Computed values

Within r²SCAN+rVV10, La5GaTe4 (I4/m) is found to have an E_form of -1.64 eV atom⁻¹.
Within r²SCAN, InRhF6 (R-3) is found to have an E_form of -2.29 eV atom⁻¹.
Within r²SCAN, HfZrMnCo (P4mm) is found to have an E_form of -0.18 eV atom⁻¹.
Within r²SCAN, HfTa4Ir5 (P4/mmm) is found to have an E_form of -0.68 eV atom⁻¹.
Na2Y3(TeO3)4Cl3 (C2/c) was studied in r²SCAN, where its E_form equals -2.23 eV atom⁻¹.
YGa2Al2 (I4/mmm) was studied in r²SCAN, where its E_form equals -0.44 eV atom⁻¹.
Ra2La(CO3)3F (P21/m) was studied in r²SCAN, where its E_form equals -2.61 eV atom⁻¹.
Within r²SCAN+rVV10, Fr2TeS2 (Cmc21) is found to have an E_form of -0.98 eV atom⁻¹.
Within r²SCAN, NbMoRh6 (P4/mmm) is found to have an E_form of -0.39 eV atom⁻¹.
Sr2As2O7 (C2/m) was studied in r²SCAN, where its E_form equals -2.24 eV atom⁻¹.
Within r²SCAN, Nd2Pd3Ge5 (Ibam) is found to have an E_form of -0.78 eV atom⁻¹.
KNa2Np3Se6 (C2/m) was studied in r²SCAN+rVV10, where its E_form equals -1.75 eV atom⁻¹.
Fr2RbBiBr6 (P21/c) was studied in r²SCAN+rVV10, where its E_form equals -1.56 eV atom⁻¹.
Within r²SCAN, ordered LaGe0.5Si1.5 (Fmmm) is found to have an E_form of -0.67 eV atom⁻¹.
Bi2MnFeO6 (P1) was studied in r²SCAN+U, where its E_form equals -1.59 eV atom⁻¹.
Within r²SCAN, ScFe2GaC (Cmcm) is found to have an E_form of -0.24 eV atom⁻¹.
InGaCrF6 (C2) was studied in r²SCAN+U, where its E_form equals -2.57 eV atom⁻¹.
Within r²SCAN, YCoAs2 (P4/nmm) is found to have an E_form of -0.88 eV atom⁻¹.
Gd2Ni2Cu (Immm) was studied in r²SCAN, where its E_form equals -0.29 eV atom⁻¹.
C22H40N4 (P-1) was studied in r²SCAN+rVV10, where its E_form equals -0.13 eV atom⁻¹.
Within r²SCAN, K2Ca2Si2O7 (P-31m) is found to have an E_form of -2.96 eV atom⁻¹.
NbSb (Cmcm) was studied in r²SCAN, where its E_form equals -0.29 eV atom⁻¹.
La3AuS6 (P-1) was studied in r²SCAN+rVV10, where its E_form equals -1.85 eV atom⁻¹.
LaY3Ti4O12 (Pm) was studied in r²SCAN+U, where its E_form equals -3.58 eV atom⁻¹.
Within r²SCAN, Sr4ZnSn (P-1) is found to have an E_form of -0.38 eV atom⁻¹.
Within r²SCAN, Pd5PbP (P4/mmm) is found to have an E_form of -0.44 eV atom⁻¹.
RbTl2Np3O12 (R-3m) was studied in r²SCAN, where its E_form equals -2.34 eV atom⁻¹.
Within r²SCAN+rVV10, Cs2MoS4 (Pnma) is found to have an E_form of -1.19 eV atom⁻¹.
LaAg3Si2 (C2/m) was studied in r²SCAN, where its E_form equals -0.33 eV atom⁻¹.
Ba3SnO (Imma) was studied in r²SCAN+rVV10, where its E_form equals -1.68 eV atom⁻¹.
ScRuP (Pnma) was studied in r²SCAN, where its E_form equals -1.23 eV atom⁻¹.
SrAgBi2 (P4/nmm) was studied in r²SCAN+rVV10, where its E_form equals -0.49 eV atom⁻¹.